Computed values

Compound; Case; Method; Remark; Result
gas-phase DEA channel Al(SiCl3)Cl2 + e⁻ → AlCl2⁻ + SiCl3; -; PBE0-D3(BJ)//ωB97X-D3(BJ); not checked against measurements; thermodynamic energy threshold E_thr at 0 K 0.66 eV
gas-phase reaction Pt(CH3)3Cp → Pt(CH3)2Cp + CH3; -; a collision-limit estimate on r²SCAN-D4//PBE0-D3(BJ) with Lindemann falloff; not checked against measurements; log10 of the upper limit to the rate constant in s⁻¹ at 300 °C in 100 Pa of N2 0.2
amorphous In-Ga-Zn-O (In:Ga:Zn = 4:2:3); "O atom (bonded to 3 In and 1 Zn; 2.91 Å from the defect) at interstitial H (charge +1; as a hydroxyl; nearest metals Zn at 2.3 Å, Zn at 2.6 Å, Zn at 2.7 Å, In at 2.8 Å and In at 2.8 Å)"; r2SCAN; "not checked against measurements; a learned potential made the glass; without the cell's charged background, about 0.2 eV higher per unit of positive charge; with the core hole its sign may differ"; "initial-state O 1s binding energy relative to the average for oxygen in the defect-free film 0.54 eV; initial-state oxygen 1s core-electron binding energy minus that of the same atom without the defect 0.16 eV"
a-InGaZnO4 with a surface OH coverage of 6.9 per nm²; reaction O-H* + Ru(EtCp)2 → O-Ru(EtCp)* + EtCpH (Ru(EtCp)2 = bis(ethylcyclopentadienyl)ruthenium), 1.16 nm² supercell; optB88-vdW//r²SCAN+rVV10; "r2SCAN+rVV10 missed its lab check on barriers; crowded by its periodic images; one patch of a glass that a learned potential made; the slab has a lower form"; ETS − EIS, with the adsorbed state as initial state (IS) 1.73 eV
amorphous In-Ga-Zn oxide (In:Ga:Zn = 3:1:2); "11 O atoms (those within 4 Å of the defect) at an O vacancy holding one H (charge +1; as H on metal; the missing O was bonded to 3 In and 1 Zn; nearest metals Zn at 1.8 Å, In at 2.1 Å, In at 2.5 Å, In at 2.6 Å and Zn at 3.6 Å)"; r2SCAN; "not checked against measurements; a learned potential made the glass; without the cell's charged background, about 0.2 eV higher per unit of positive charge"; site-averaged initial-state O 1s CLBE shift relative to the same sites without the defect 0.10 eV
electron-induced breakup of a free CF3SH molecule into structurally rearranged CF3S⁺, a neutral hydrogen atom and 2 outgoing electrons; parent molecule: trifluoromethanethiol; CCSD(T)//ωB97X-D3(BJ); not checked against measurements; thermodynamic energy threshold E_thr at 0 K 13.32 eV
amorphous ternary oxide containing gallium and zinc in a mole ratio of 1 to 5; "O atom (neighbours Zn at 1.90 Å (which has 4 O), Zn at 1.94 Å (3 O), Zn at 2.01 Å (4 O), Zn at 2.06 Å (3 O); 2.82 Å from the defect) at an O vacancy (charge 0; the missing O was bonded to 4 Zn; nearest metals Zn at 1.5 Å, Zn at 1.7 Å, Zn at 2.0 Å, Zn at 2.1 Å and Zn at 2.8 Å)"; LAK on r²SCAN geometries; "such values missed their lab check; a learned potential made the glass; the sign means little, as η is near 1"; "¹⁷O quadrupolar coupling constant C_Q -2.80 MHz; asymmetry parameter η of the electric field gradient tensor 0.88"
anatase (TiO2); Cu_Ti, charge -2, spin 1/2, about C2v symmetry, nucleus: O with 2 Ti at 1.86 to 1.93 Å and 1 Cu at 1.96 Å, 1.96 Å from the atom with the most spin, mean of 2 alike; DD-PBE0 on HSE06 geometries; -; "isotropic hyperfine interaction with the oxygen-17 nucleus -45.2 MHz; anisotropic ¹⁷O hyperfine coupling constant b (A∥ = a + 2b) -8.99 MHz; ¹⁷O quadrupolar coupling constant CQ -2.15 MHz; net spin within the atom's Voronoi cell 0.052 electrons"